platinum digermanide (PtGe2) [Pnnm] by isotropic Eliashberg theory in PBEsol → superconducting Tc within the isotropic approximation to Eliashberg theory 0.3 K
TiNbB [Cmcm] by isotropic Eliashberg theory in PBEsol → superconducting Tc within the isotropic approximation to Eliashberg theory 4.3 K
Rh2Cu [P-3m1] by isotropic Eliashberg theory in r2SCAN → superconducting Tc within the isotropic approximation to Eliashberg theory 0.0 K
Sc5SiSe5 [Cm], spin-orbit: if heavy by isotropic Eliashberg theory in r2SCAN → superconducting Tc within the isotropic approximation to Eliashberg theory 0.0 K
Ti2InN MAX phase by isotropic Eliashberg theory in r2SCAN → superconducting Tc within the isotropic approximation to Eliashberg theory 1.0 K [observed: superconducting temperature 7.5 K]
TiCu5 [F-43m] by isotropic Eliashberg theory in PBEsol → superconducting Tc within the isotropic approximation to Eliashberg theory 7.5 K
D022 NbAl3 [I4/mmm] by isotropic Eliashberg theory in r2SCAN → superconducting Tc within the isotropic approximation to Eliashberg theory 0.0 K [observed: NbAl3 (tI8 (Al3Ti type), I4/mmm): superconducting temperature 0.64 K]
Hf2ZrC3 [P-3m1] by isotropic Eliashberg theory in r2SCAN → superconducting Tc within the isotropic approximation to Eliashberg theory 0.0 K
ZrTiN2 [R-3m] by isotropic Eliashberg theory in r2SCAN → superconducting Tc within the isotropic approximation to Eliashberg theory 13.0 K
WCoB [Pnma] by isotropic Eliashberg theory in PBEsol → superconducting Tc within the isotropic approximation to Eliashberg theory 0.0 K
HoPt [Pnma] by isotropic Eliashberg theory in r2SCAN → superconducting Tc within the isotropic approximation to Eliashberg theory 0.0 K
CaTi3N4 [R-3m] by isotropic Eliashberg theory in r2SCAN → superconducting Tc within the isotropic approximation to Eliashberg theory 4.2 K
Sc4P3S [Cmmm] by isotropic Eliashberg theory in r2SCAN → superconducting Tc within the isotropic approximation to Eliashberg theory 0.0 K
Ag3Ga [P-6m2] by isotropic Eliashberg theory in r2SCAN → superconducting Tc within the isotropic approximation to Eliashberg theory 0.0 K
ScRuB2 [Pnma] by isotropic Eliashberg theory in r2SCAN → superconducting Tc within the isotropic approximation to Eliashberg theory 10.6 K
V8Ru [I4/mmm] by isotropic Eliashberg theory in r2SCAN → superconducting Tc within the isotropic approximation to Eliashberg theory 11.3 K
LiAu3Cd [C2/c] by isotropic Eliashberg theory in r2SCAN → superconducting Tc within the isotropic approximation to Eliashberg theory 0.0 K
Zr3Rh3Al [Cmcm] by isotropic Eliashberg theory in r2SCAN → superconducting Tc within the isotropic approximation to Eliashberg theory 2.4 K
Ti4ON [Fdd2], spin-orbit: if heavy by isotropic Eliashberg theory in r2SCAN → superconducting Tc within the isotropic approximation to Eliashberg theory 0.7 K
ScNiGe [Pnma] by isotropic Eliashberg theory in r2SCAN → superconducting Tc within the isotropic approximation to Eliashberg theory 0.2 K
Sc4Ga3Ge [Imm2] by isotropic Eliashberg theory in r2SCAN → superconducting Tc within the isotropic approximation to Eliashberg theory 0.4 K
Zr4AlN2 [Cmcm] by isotropic Eliashberg theory in r2SCAN → superconducting Tc within the isotropic approximation to Eliashberg theory 0.4 K
Ag3Al [R3] by isotropic Eliashberg theory in r2SCAN → superconducting Tc within the isotropic approximation to Eliashberg theory 0.0 K
Y5GaS4 [I4/m] by isotropic Eliashberg theory in r2SCAN → superconducting Tc within the isotropic approximation to Eliashberg theory 0.0 K
HfTi2Al5 [I4/mmm] by isotropic Eliashberg theory in r2SCAN → superconducting Tc within the isotropic approximation to Eliashberg theory 0.0 K
Hf3CSb [Cmcm] by isotropic Eliashberg theory in PBEsol → superconducting Tc within the isotropic approximation to Eliashberg theory 0.0 K
Y5SeS4 [I4/m] by isotropic Eliashberg theory in r2SCAN → superconducting Tc within the isotropic approximation to Eliashberg theory 4.3 K
Ca2Pd4As3 [I-4m2] by isotropic Eliashberg theory in r2SCAN → superconducting Tc within the isotropic approximation to Eliashberg theory 1.1 K
Ho3Rh3Ga8 [Immm] by isotropic Eliashberg theory in r2SCAN → superconducting Tc within the isotropic approximation to Eliashberg theory 2.3 K
molybdenum monoboride (MoB) [I4_1/amd] by isotropic Eliashberg theory in r2SCAN → superconducting Tc within the isotropic approximation to Eliashberg theory 0.7 K
Rh4ZnSi2 [P4/mmm] by isotropic Eliashberg theory in r2SCAN → superconducting Tc within the isotropic approximation to Eliashberg theory 0.0 K
Zr4Al5 [I4/mmm] by isotropic Eliashberg theory in r2SCAN → superconducting Tc within the isotropic approximation to Eliashberg theory 1.2 K